Task: estimate the HISS result for an O vacancy near the interface of amorphous La2O3 on amorphous SiO2 (1.8 Å into the amorphous La2O3 from interface 1) (remark: one site in one model; a metastable level in HSE06; the glass itself may hold the carrier; a nearby site is lower; a lower state of another sort isn't counted; the same calculation in HSE06 missed its lab check).
Answer: E$_{t}$ − E$_{v}$ (+1/0), a-La$_{2}$O$_{3}$ 4.72 eV

Q: What does r2SCAN meta-GGA give for V_O near the a-La$_{2}$O$_{3}$/a-HfO$_{2}$ interface (distance to interface 1 = 2.3 Å, in a-La$_{2}$O$_{3}$, La coordination number 4) (remark: one site in one model; one charge is only metastable; the glass itself may hold the carrier; a lower electronic state wasn't relaxed; not converged with the cell's size; the same calculation in HSE06 missed its lab check)?
A: The E$_{t}$ − E$_{v}$ (-1/-2), a-La$_{2}$O$_{3}$ is 3.84 eV.